Calculated properties

cubic Cs₂TcBr₆ (cesium technetium bromide) [Fm3̄m]
functional: r²SCAN
atomic volume: 34.2 Å³ per atom

Ga2AlAs3 [F222]
functional: GFN1-xTB (tight binding)
atomic volume: 18.9 Å³ per atom